Calculated properties

Compound & Space group & Case & Theory & Remark & Mean voltage with Li down to 0.05 V by the RPA [V] \\
\hline
triclinic Zr$_2$Sc$_7$S$_{11}$ & P$\bar{1}$, #2 & reaction: anode_Li & the RPA on a reaction (on r2SCAN's orbitals, with some energies from r2SCAN+rVV10) & from its rivals & 0.42 \\
monoclinic WTa$_2$O$_8$ & Cm, #8 & reaction: anode_Li & the RPA on a reaction (on r2SCAN's orbitals, with some energies from r2SCAN) & from its rivals & 1.23 \\
hexagonal Zr$_5$Sc$_4$S$_9$ & P$\bar{6}$m2, #187 & reaction: anode_Li & the RPA on a reaction (on r2SCAN's orbitals, with some energies from r2SCAN+rVV10) & from its rivals & 0.39 \\
monoclinic NbTa$_2$O$_8$ & C2/m, #12 & reaction: anode_Li & the RPA on a reaction (on r2SCAN's orbitals, with some energies from r2SCAN) & from its rivals & 1.15 \\